hydroxylated m-HfO2(-111) with 2.3 terminal OH, 2.3 bridging OH and 2.3 H2O per nm², surface O atom (bonded to H and Hf, and to Zr of the adsorbate; 0.1 Å below the adsorbate-free surface's top heavy atom; one of 2 alike) beside the adsorbed product of the step O-H* + ZrCp(NMe2)3 → O-Zr(C5H5)(NMe2)2* + HNMe2, surface concentration Γ = 0.76 nm⁻² by r2SCAN ΔSCF on r2SCAN+rVV10 geometries (remark: its lab check passed, but had no case like this; the product may have lower forms) → O 1s binding energy (referenced to the vacuum level of the adsorbate-free surface, calibrated to one measured line) 535.78 eV, O 1s binding energy shift relative to the substrate peak 1.05 eV, initial-state O 1s chemical shift referenced to the substrate signal 0.24 eV, final-state contribution to the O 1s core-level shift relative to the substrate peak 0.81 eV
bare (101) surface of anatase TiO2, O atom (in C3H7O; bonded to C, and to Ti of the surface) of the adsorbed product of the step Ti(OiPr)4 → Ti(OiPr)3* + OiPr*, surface concentration Γ = 0.86 nm⁻² by PBEsol ΔSCF on r2SCAN+rVV10 geometries (remark: its lab check passed, but had no case like this; the product may have lower forms) → O 1s binding energy (referenced to the vacuum level of the adsorbate-free surface, calibrated to one measured line) 536.46 eV, O 1s binding energy shift relative to the substrate peak 0.79 eV
α-Al2O3 (0001) (hydroxylated, bridging OH: 15.3 nm⁻²), O atom (bonded to C and Nb; accepting 2 H bonds from O; one of 5 alike) of intact adsorbed Nb(OEt)5, surface concentration Γ = 0.73 nm⁻² by HSE06 ΔSCF on r2SCAN+rVV10 geometries (remark: its lab check passed, but had no case like this) → O 1s binding energy (referenced to the vacuum level of the adsorbate-free surface, calibrated to one measured line) 535.62 eV, O 1s binding energy shift relative to the substrate peak 1.47 eV
monoclinic HfO2(010) between Mo(110) electrodes, O atom (bonded to 4 Hf at 2.10 to 2.33 Å; 2.4 Å from the defect's centre; 4.1 Å into the monoclinic HfO2(010) from the electrode's outer plane) at H on O's site (1.8 Å into the monoclinic HfO2(010) from the electrode's outer plane) in a stack by LAK ΔSCF on r2SCAN geometries (remark: atoms' shifts narrowly missed their lab check; one small model of the interface; atoms move off their sites; the oxide's binding energies are probably too high) → O 1s BE (vs. EF, calibrated to one measured line) 531.10 eV
non-crystalline InGaZnO4 carrying 6.9 OH per nm² of surface, surface O atom (bonded to Ga, Zn and In, and to Hf of the adsorbate; 1.9 Å below the adsorbate-free surface's top heavy atom) beside the adsorbed product of the step O-HfCl3* + H2O → O-HfCl2(OH)* + HCl (earlier: HfCl4 binds at O-H and loses Cl as HCl), surface concentration Γ = 0.86 nm⁻² by PBEsol ΔSCF on r2SCAN+rVV10 geometries (remark: its lab check passed, but had no case like this; one small patch, and a learned potential made the glass; the surface is metastable, as it has a lower form; the product may have lower forms) → O 1s binding energy (referenced to the vacuum level of the adsorbate-free surface, calibrated to one measured line) 534.96 eV, O 1s binding energy shift relative to the substrate peak 0.31 eV
dried amorphous SiO2, with strained, exposed Si and 1.4 free OH per nm², O atom (bonded to C; one of 2 alike) of intact adsorbed CoCp(CO)2, coverage 0.69 per nm² by HSE06 ΔSCF on r2SCAN+rVV10 geometries (remark: its lab check passed, but had no case like this; one small patch, and a learned potential made the glass; the surface is metastable, as it has a lower form; at best metastable, as a reacted form is lower) → O 1s binding energy (referenced to the vacuum level of the adsorbate-free surface, calibrated to one measured line) 540.24 eV, O 1s binding energy shift relative to the substrate peak 2.08 eV
metal-insulator-metal stack of monoclinic (010) ZrO2 with (001) TiN electrodes and an additional oxygen dose of 5.5 × 10¹⁴ atoms/cm², O atom (bonded to 1 Mg at 1.99 Å and 2 Zr at 2.00 to 2.05 Å; bonded to the added Mg; 4.2 Å into the monoclinic ZrO2(010) from the electrode's outer plane) at Mg on Zr's site (3.2 Å into the monoclinic ZrO2(010) from the electrode's outer plane) in a stack by r2SCAN ΔSCF (remark: atoms' shifts narrowly missed their lab check; one small model of the interface; includes a wider rearrangement of the stack; the oxide's binding energies are probably too high) → O 1s BE (vs. EF, calibrated to one measured line) 529.86 eV
clean AlN(10-10), O atom (in C12H10Co2O6; bonded to C, and to Al of the surface; O-C 1.19 Å, O-surface Al 2.02 Å) of reacted dicobalt hexacarbonyl tert-butylacetylene (rearranged), surface concentration Γ = 0.59 nm⁻² by r2SCAN ΔSCF on r2SCAN+rVV10 geometries (remark: its lab check passed, but had no case like this; other products may be lower; less sure, as electrons probably drifted into a level that the hole pulls down) → O 1s binding energy (referenced to the vacuum level of the adsorbate-free surface, calibrated to one measured line) 538.73 eV
clean GaN(10-10), O atom (bonded to 2 O) of intact adsorbed O3, surface concentration Γ = 1.01 nm⁻² by PBEsol ΔSCF on r2SCAN+rVV10 geometries (remark: its lab check passed, but had no case like this; at best metastable, as a reacted form is lower; less sure, as electrons probably drifted into a level that the hole pulls down) → O 1s binding energy (referenced to the vacuum level of the adsorbate-free surface, calibrated to one measured line) 538.41 eV
bixbyite-phase In2O3(111) after hydroxylation, with 3.4 OH/nm² in bridging positions, surface O atom (bonded to 3 In, and to Mg of the adsorbate; 0.4 Å below the adsorbate-free surface's top heavy atom) beside the adsorbed product of the step O-H* + MgCp2 → O-Mg(C5H5)* + CpH, surface concentration Γ = 0.56 nm⁻² by r2SCAN ΔSCF on r2SCAN+rVV10 geometries (remark: its lab check passed, but had no case like this; the product may have lower forms) → O 1s binding energy (referenced to the vacuum level of the adsorbate-free surface, calibrated to one measured line) 533.93 eV, O 1s binding energy shift relative to the substrate peak 0.06 eV, initial-state O 1s chemical shift referenced to the substrate signal -0.18 eV, final-state contribution to the O 1s core-level shift relative to the substrate peak 0.24 eV
bare TiSi2 (001) substrate (C54 phase), O atom (bonded to C and Ti; one of 2 alike) of intact adsorbed Ti(OiPr)4, surface concentration Γ = 0.64 nm⁻² by RPBE ΔSCF on r2SCAN+rVV10 geometries (remark: its lab check passed, but had no case like this; the thin slab distorts; the surface is metastable, as it has a lower form) → O 1s binding energy (referenced to the Fermi level, calibrated to one measured line) 530.76 eV
hexagonal La2O3 with a bare (0001) surface, surface O atom (bonded to 4 La; 0.8 Å below the adsorbate-free surface's top heavy atom) beside intact adsorbed HfCl4, surface concentration Γ = 0.83 nm⁻² by HSE06 ΔSCF on r2SCAN+rVV10 geometries (remark: its lab check passed, but had no case like this; a little less sure, as it converged slowly) → O 1s binding energy (referenced to the vacuum level of the adsorbate-free surface, calibrated to one measured line) 533.04 eV
clean m-ZrO2(-111), O atom (bonded to C and Si) of intact adsorbed Si(OEt)4, surface concentration Γ = 0.75 nm⁻² by r2SCAN ΔSCF on r2SCAN+rVV10 geometries (remark: its lab check passed, but had no case like this) → O 1s binding energy (referenced to the vacuum level of the adsorbate-free surface, calibrated to one measured line) 537.15 eV, O 1s binding energy shift relative to the substrate peak 2.00 eV, initial-state O 1s chemical shift referenced to the substrate signal 0.38 eV, final-state contribution to the O 1s core-level shift relative to the substrate peak 1.62 eV
monoclinic HfO2(010) between TiN(001) electrodes with 3.7 more O per nm², O atom (bonded to 1 Si at 1.69 Å and 3 Hf at 2.28 to 2.50 Å; bonded to the added Si; 4.2 Å into the monoclinic HfO2(010) from the electrode's outer plane) at Si on Hf's site (3.6 Å into the monoclinic HfO2(010) from the electrode's outer plane) in a stack by r2SCAN ΔSCF (remark: atoms' shifts narrowly missed their lab check; one small model of the interface; includes a wider rearrangement of the stack; the oxide's binding energies are probably too high) → O 1s BE (vs. EF, calibrated to one measured line) 531.77 eV
clean (111) surface of gold, O atom (in ClMoO2; bonded to Mo; one of 2 alike) of the adsorbed product of the step MoO2Cl2 → MoO2Cl* + Cl*, surface concentration Γ = 0.86 nm⁻² by r2SCAN ΔSCF on r2SCAN+rVV10 geometries (remark: its lab check passed, but had no case like this; the real surface's full reconstruction is left out; the product may have lower forms) → O 1s binding energy (referenced to the Fermi level, calibrated to one measured line) 529.72 eV
amorphous Ta2O5 with 4.7 OH per nm², surface O atom (bonded to Ta, and to Ta of the adsorbate; 2.1 Å below the adsorbate-free surface's top heavy atom) beside the adsorbed product of the step O-H* + O-Ta(NtBu)(NEt2)2* → (O)2Ta(NtBu)(NEt2)* + HNEt2 (earlier: Ta(NtBu)(NEt2)3 binds at O-H and loses NEt2 as HNEt2), coverage 0.79 per nm² by r2SCAN ΔSCF on r2SCAN+rVV10 geometries (remark: its lab check passed, but had no case like this; one small patch, and a learned potential made the glass; the surface is metastable, as it has a lower form; the product may have lower forms) → O 1s binding energy (referenced to the vacuum level of the adsorbate-free surface, calibrated to one measured line) 534.44 eV, O 1s binding energy shift relative to the substrate peak -0.79 eV, initial-state O 1s chemical shift referenced to the substrate signal -0.66 eV, final-state contribution to the O 1s core-level shift relative to the substrate peak -0.13 eV
hydroxylated β-Ga2O3(010), with 5.8 terminal OH and 5.8 bridging OH per nm², surface O atom (bonded to 2 Ga, and to Al of the adsorbate; 1.8 Å below the adsorbate-free surface's top heavy atom) beside the adsorbed product of the step O-H* + AlMe2(OiPr) → O-AlMe(OiPr)* + CH4, coverage 0.73 per nm² by HSE06 ΔSCF on r2SCAN+rVV10 geometries (remark: its lab check passed, but had no case like this; the product may have lower forms) → O 1s binding energy (referenced to the vacuum level of the adsorbate-free surface, calibrated to one measured line) 535.66 eV, O 1s binding energy shift relative to the substrate peak -0.09 eV
TiN(111) slab capped by a complete O plane in place of the next N plane, with one O–H bond per three capping O atoms, surface O atom (bonded to 3 Ti; accepting an H bond from N; 0.1 Å below the adsorbate-free surface's top heavy atom) beside reacted HfCp(NMe2)3 (turned into C11H24HfN3 (with H from the slab, with no bond to the surface)), surface concentration Γ = 0.62 nm⁻² by RPBE ΔSCF on r2SCAN+rVV10 geometries (remark: its lab check passed, but had no case like this; an idealized termination; other products may be lower; the hole is probably overscreened in this small cell) → O 1s binding energy (referenced to the Fermi level, calibrated to one measured line) 530.03 eV
clean Ge(100)-p(2×2) with buckled dimers, O atom (bonded to C, and to Ge of the surface) of intact adsorbed EtCOOH, surface concentration Γ = 0.78 nm⁻² by r2SCAN ΔSCF on r2SCAN+rVV10 geometries (remark: less sure, as electrons probably drifted into a level that the hole pulls down) → O 1s binding energy (referenced to the vacuum level of the adsorbate-free surface, calibrated to one measured line) 537.86 eV
pristine (10-10)-oriented slab of wurtzite-phase ZnO, O atom (bonded to C, and to Zn of the surface) of intact adsorbed HCOOH, surface concentration Γ = 0.75 nm⁻² by PBEsol ΔSCF on r2SCAN+rVV10 geometries (remark: at best metastable, as a reacted form is lower) → O 1s binding energy (referenced to the vacuum level of the adsorbate-free surface, calibrated to one measured line) 536.19 eV, O 1s binding energy shift relative to the substrate peak 0.58 eV
clean MgO(100), O atom (bonded to C, and to Mg of the surface; one of 2 alike) of intact adsorbed Mo(CO)6, surface concentration Γ = 0.71 nm⁻² by HSE06 ΔSCF on r2SCAN+rVV10 geometries (remark: its lab check passed, but had no case like this; a bond of the surface opens) → O 1s binding energy (referenced to the vacuum level of the adsorbate-free surface, calibrated to one measured line) 537.44 eV, O 1s binding energy shift relative to the substrate peak 3.74 eV
clean (110) surface of copper, O atom (in C6H5CoO; bonded to C) of the adsorbed product of the step CoCp(CO)2 → Co(C5H5)(CO)* + CO*, surface concentration Γ = 0.93 nm⁻² by PBEsol ΔSCF on r2SCAN+rVV10 geometries (remark: its lab check passed, but had no case like this; the product may have lower forms) → O 1s binding energy (referenced to the Fermi level, calibrated to one measured line) 531.29 eV
(0001)-oriented β-Si3N4 with surface concentrations of 6.0 × 10¹⁴ NH2/cm² and 6.0 × 10¹⁴ NH/cm², O atom (in a molecule with no bond to the surface; bonded to H and C; accepting an H bond from N, donating an H bond to N) of intact adsorbed BuOH, surface concentration Γ = 0.67 nm⁻² by HSE06 ΔSCF on r2SCAN+rVV10 geometries (remark: its lab check passed, but had no case like this) → O 1s binding energy (referenced to the vacuum level of the adsorbate-free surface, calibrated to one measured line) 536.10 eV
clean (110) surface of tungsten, O atom (bonded to N, and to W of the surface) of intact adsorbed N2O, surface concentration Γ = 0.88 nm⁻² by RPBE ΔSCF on r2SCAN+rVV10 geometries (remark: its lab check passed, but had no case like this; at best metastable, as a reacted form is lower) → O 1s binding energy (referenced to the Fermi level, calibrated to one measured line) 530.70 eV